## HfTi4NbN6 (space group Pm), neutral vacant nitrogen site (Vac_N) (next to 1 Hf and 5 Ti), 24-atom cell, from the pure elements
PBEsol results
formation energy E_f: 2.81 eV

## Au5Sn2Sb2 (space group C2/m), neutral Sn vacancy, 27-atom cell, from the pure elements
PET-MAD-S 1.6 (machine-learned potential) results
formation energy E_f: 0.53 eV

## LaY4Al5 (space group P4/mmm), neutral vacant yttrium site (Vac_Y) (site 1 of 2), 40-atom cell, from the pure elements
PBEsol results
formation energy E_f: 1.71 eV

## In6Al7 (space group R-3m), neutral vacant aluminum site (Vac_Al) (6-fold site), 26-atom cell, Al-rich
PBEsol results
remark: doubtful
formation energy E_f: 0.59 eV

## Na3Ba3SbBi2 (space group P31m), neutral oxygen in an interstitial position (O_i), 27-atom cell, from the pure elements
r²SCAN results
formation energy E_f: -2.43 eV

## Zr2S3 (space group C2/m), neutral vacant sulfur site (Vac_S) (site 2 of 2), 30-atom cell, S-rich
PBEsol results
formation energy E_f: 3.63 eV

## BaCrSeO6 (space group C2), neutral copper in an interstitial position (Cu_i), 27-atom cell, from the pure elements
r²SCAN results
remark: doubtful
formation energy E_f: -0.05 eV

## TiNbGe (space group P-62m), neutral vacant niobium site (Vac_Nb), 27-atom cell, from the pure elements
MACE-MPA-0 (machine-learned potential) results
formation energy E_f: 2.76 eV

## Ag2RhCl6 (space group R-3), neutral rhodium on the silver site (Rh_Ag), 36-atom cell, from the pure elements
r²SCAN results
remark: doubtful: it includes the strain energy of another functional's geometry
formation energy E_f: -1.31 eV

## LaSnSe (space group P4/nmm), neutral La vacancy, 24-atom cell, from the pure elements
PET-MAD-S 1.6 (machine-learned potential) results
formation energy E_f: 5.43 eV

## LaFeAl11 (space group P-1), neutral lanthanum on the aluminum site (La_Al) (next to 8 Al and 1 Fe), 26-atom cell, from the pure elements
WC results
remark: doubtful: it includes the strain energy of another functional's geometry
formation energy E_f: 1.75 eV

## CoCl3, neutral chlorine on the cobalt site (Cl_Co) in a sheet, 32-atom cell, Cl-rich
PBEsol results
formation energy E_f: 1.90 eV

## Pt8Ag (space group I4/mmm), neutral vacant platinum site (Vac_Pt) (next to 10 Pt), 27-atom cell, Pt-rich
PBEsol results
formation energy E_f: 1.56 eV

## Ga3AlN3P (space group P3m1), neutral aluminum on the gallium site (Al_Ga) (site 2 of 6), 48-atom cell, from the pure elements
PET-OMat-S (machine-learned potential) results
formation energy E_f: -0.89 eV

## Y5Rh2Pt (space group Fmmm), neutral vacant rhodium site (Vac_Rh), 32-atom cell, from the pure elements
PET-MAD-S 1.6 (machine-learned potential) results
remark: doubtful: it relaxed to a cell whose proportions differ from the given one's by over 8%
formation energy E_f: 2.28 eV

## Ga2AlNP2 (space group Cm), neutral aluminum on the phosphorus site (Al_P) (site 2 of 4), 36-atom cell, from the pure elements
HSE06 results
remark: doubtful: it includes the strain energy of another functional's geometry
formation energy E_f: 2.43 eV

## ScBiS2 (space group P1), neutral hydrogen in an interstitial position (H_i), 32-atom cell, from the pure elements
vdW-DF3-opt1 results
remark: doubtful: it includes the strain energy of another functional's geometry
formation energy E_f: 0.08 eV

## Ge4SeTe3 (space group Cm), neutral vacant tellurium site (Vac_Te) (site 2 of 2), 24-atom cell, from the pure elements
AM05 results
remark: doubtful: it includes the strain energy of another functional's geometry
formation energy E_f: 2.06 eV

## GeSi7 (space group C2/m), neutral vacant silicon site (Vac_Si) (site 1 of 7), 48-atom cell, Ge-rich
HSE06 results
remark: doubtful: it includes the strain energy of another functional's geometry
formation energy E_f: 4.37 eV

## Y6UO12 (space group R-3), neutral lithium in an interstitial position (Li_i), 38-atom cell, from the pure elements
HSE06 results
remark: doubtful: it includes the strain energy of another functional's geometry
formation energy E_f: -1.35 eV

## CuSO4 (space group P-42c), neutral vacant copper site (Vac_Cu), 24-atom cell, from the pure elements
r²SCAN results
remark: doubtful: it includes the strain energy of another functional's geometry
formation energy E_f: 1.58 eV

## GaSI (space group Pmn2_1), neutral vacant sulfur site (Vac_S), 36-atom cell, from the pure elements
HSE06+D3(BJ) results
remark: doubtful: it includes the strain energy of another functional's geometry
formation energy E_f: 3.51 eV

## LaCo2BP (space group I4mm), neutral P-on-B antisite, 25-atom cell, from the pure elements
WC results
remark: doubtful: it includes the strain energy of another functional's geometry
formation energy E_f: -1.23 eV

## CdHg4SSe4 (space group Imm2), neutral vacant selenium site (Vac_Se) (site 2 of 4), 30-atom cell, from the pure elements
r2SCAN+D4 results
formation energy E_f: 1.95 eV

## In3Se4, neutral vacant indium site (Vac_In) (6-fold site) in a sheet, 28-atom cell, In-rich
HSE06 results
remark: doubtful: it includes the strain energy of another functional's geometry
formation energy E_f: 0.46 eV

## B6N5P (space group Pmm2), neutral vacant boron site (Vac_B) (site 4 of 4), 48-atom cell, from the pure elements
r²SCAN results
formation energy E_f: -0.34 eV

## RuBr3 (space group P6_3/mcm), neutral bromine self-interstitial (Br_i), 24-atom cell, Ru-rich
rev-vdW-DF2 results
remark: doubtful: it includes the strain energy of another functional's geometry
formation energy E_f: 2.29 eV

## Ag3Al5 (space group P1), neutral vacant aluminum site (Vac_Al) (site 3 of 5), 32-atom cell, Ag-rich
r²SCAN results
remark: doubtful
formation energy E_f: 0.77 eV

## InGa2B2As5 (space group Cm), neutral indium self-interstitial (In_i), 30-atom cell, from the pure elements
PBEsol results
formation energy E_f: 1.15 eV

## Zr8N2O (space group C2/m), neutral vacant zirconium site (Vac_Zr) (12-fold site), 33-atom cell, from the pure elements
PBEsol results
formation energy E_f: 2.89 eV

## MgIrRhAl (space group F-43m), neutral iridium on the magnesium site (Ir_Mg), 32-atom cell, from the pure elements
r²SCAN results
formation energy E_f: 2.05 eV

## WIr2Rh (space group Amm2), neutral vacant tungsten site (Vac_W) (site 1 of 2), 32-atom cell, from the pure elements
rMS-RPBEl results
remark: doubtful: it includes the strain energy of another functional's geometry
formation energy E_f: 3.14 eV